DFT results

LDA gives monoclinic InAlPAs (Pm, #6) (remark: doubtful: it includes the strain energy of another functional's geometry) a ΔH<sub>mix</sub> relative to In<sub>2</sub>PAs (Pmn21) and Al<sub>2</sub>PAs (Pmn21) of 11.01 meV atom⁻¹.